First-principles data

Calculations on Ni3Ti2 (C2/m) with rev-vdW-DF2 yield a density of states within about 0.2 eV of the Fermi level of 0.969 states/eV per atom.

Calculations on W2NbCN2 (Imm2) with PBEsol yield a volume of 11 Å³/atom.

With HISS, we obtain for AuCsH3 (I4/mmm) a calculated band gap of 4.0 eV.

Calculations on GaIn3ScN5 (R3m) with HSE06 yield an energy of formation of -0.4 eV/atom.

With RPA@r²SCAN, we obtain for wurtzite aluminum monophosphide (P63mc) an energy of formation of -0.8 eV/atom. Experimentally, AlP (zincblende, F-43m) has a formation enthalpy of -164.4 kJ/mol (298.15 K).

Calculations on Ti3SeS (Cmcm) (on the lattice of Zr3SeS) with r2SCAN yield a mean distance to the nearest neighbour of 2.537 Å and a mean distance from the Ti site to its first shell of neighbours of 2.807 Å.

With PBEsol, we obtain for MgHg2S3 (P3m1) a volume of 24 Å³/atom.

Calculations on In4SeS3 (Cm) with r²SCAN+D3(BJ) yield a mean distance from the In site to its 4 nearest neighbours of 2.612 Å.

Calculations on ZrY2O3 (I4/mmm) with HSE06 yield a volume of 13 Å³/atom.

Calculations on Ba2O (P4/nmm) with optPBE-vdW (remark: without LO-TO splitting) yield a top optical phonon of 317 cm-1.

With AM05, we obtain for Ir3Hf2Mg (P4/mmm) an energy of formation of -0.8 eV/atom.

Calculations on HfIn4O8 (C2/m) with MACE-MPA-0 (machine-learned potential) yield a lowest optical phonon at the zone centre (negative if imaginary) of 58.80 cm⁻¹.

Calculations on MgSrCu2 (P63/mmc) with PET-OMat-S (machine-learned potential) yield an elastic constant C44 of 11.14 GPa, a Poisson's ratio (Hill average) of 0.318, a longitudinal speed of sound in a polycrystal of 3.655 km/s, a transverse speed of sound in a polycrystal of 1.889 km/s and an elastic Debye temperature of 221.0 K.

With r2SCAN, we obtain for TaZr4HfN6 (P3m1) a phonon-limited resistivity at 300 K of 41 μΩ cm.

Calculations on Be2SrPAs (I4mm) with PET-OMAD-S (machine-learned potential) (remark: without LO-TO splitting) yield a top optical phonon of 533 cm-1.

Calculations on Pd2TiSb (P4/mmm) with PBEsol yield a lowest optical phonon at the zone centre (negative if imaginary) of 47.65 cm⁻¹, a resistivity from phonons at 300 K (in the basal plane) of 33.97 μΩ cm, a resistivity from phonons at 300 K (along c) of 19.74 μΩ cm, an electron-phonon coupling constant λ of 0.300 and an electrons' mean free path at 300 K of 6.396 nm.

Calculations on GaIn3Se3S (Cm) with PBEsol+D3(BJ) yield a mean electron mass of 0.10 m_e.

Calculations on SnSiS4 (I-4) with PBEsol yield a mean electron mass of 0.40 m_e.

With r2SCAN, we obtain for La4S2TeSeH4 (C2/m) (+0.75% biaxial strain in the (010) plane) a lowest optical phonon at the zone centre (negative if imaginary) of 80.39 cm⁻¹, a mean electronic relative permittivity of 7.279 and a long-wavelength refractive index (mean over directions) of 2.698.

With r2SCAN, we obtain for Mo2PbCaO8 (I-4) a mean lattice thermal conductivity at 300 K of 1.697 W/(m K), a lattice thermal conductivity across the c axis at 300 K of 1.761 W/(m K), a lattice thermal conductivity along the c axis at 300 K of 1.568 W/(m K) and a mean lattice thermal conductivity at 300 K with a single isotope of each element of 1.702 W/(m K).

Calculations on Zr3HfCN3 (Pm-3m) with PBEsol yield a density of states within about 0.2 eV of the Fermi level of 0.281 states/eV per atom, a shear modulus (Hill average) of 172.7 GPa, a Young's modulus (Hill average) of 426.2 GPa, an elastic constant C11 of 582.7 GPa, an elastic constant C12 of 109.2 GPa and an elastic constant C44 of 139.5 GPa.

Calculations on NiMoTiHf (P4mm) with PBEsol (remark: without LO-TO splitting) yield a top optical phonon of 281 cm-1.

With r2SCAN, we obtain for Zn2CaSrTe2O10 (C2) a volume of 13 Å³/atom.

Calculations on Cu2BaGeS3Se (P1) with PBEsol yield a mean electron mass of 0.43 m_e.

With PBEsol+SOC, we obtain for VInPF6 (P3) a net moment of 0.3 μB/atom.

With r²SCAN+D3(BJ), we obtain for SnVS3Se (P3m1) a volume of 21 Å³/atom.

Calculations on Ga3In2P2As3 (R3m) with HISS+SOC yield a calculated band gap of 1.1 eV.

Calculations on RhAu3Hf2 (P4mm) with HSE06 (remark: doubtful: it includes the strain energy of another functional's geometry) yield an energy of formation of -0.7 eV/atom.

With r²SCANh, we obtain for AgZn2InO4 (I-42m) (-3% uniaxial strain along [110], other dimensions held) a calculated smallest direct gap of 0.880 eV, an energy relative to the unstrained cell of 6.761 meV/atom and a uniaxial stress, positive in tension of -5.316 GPa.

Calculations on ZnPbSrO2ICl (Cm) with MACE-MPA-0 (machine-learned potential) yield a lowest optical phonon at the zone centre (negative if imaginary) of 39.70 cm⁻¹.

Calculations on Ga6N2P3As (P3m1) with MACE-MPA-0 (machine-learned potential) yield a volume of 18 Å³/atom.

With PBEsol, we obtain for Ir2LaB2N (I4/mmm) (+1.6% uniaxial strain along [001]) a lowest optical phonon at the zone centre (negative if imaginary) of 104.3 cm⁻¹.